Calculated properties

interstitial C near the interface of SiO2 on the polar faces of 4H-SiC, 3.3 Å into the amorphous SiO2 from interface 1, the Si face, (0001), of 4H-SiC against SiO2, bonded to 1 O + 1 Si at charge +2, bonded to 1 O + 2 Si at charge -2; HSE06 (remark: one site in one model; one charge is only metastable; includes a wider rearrangement of the stack; this method missed its lab check); transition level above valence band of 4H-SiC (-1/-2) 4.02 eV; transition level below conduction band of 4H-SiC (-1/-2) -0.88 eV; transition level above valence band of amorphous SiO2 (-1/-2) 6.32 eV; transition level below conduction band of amorphous SiO2 (-1/-2) 1.15 eV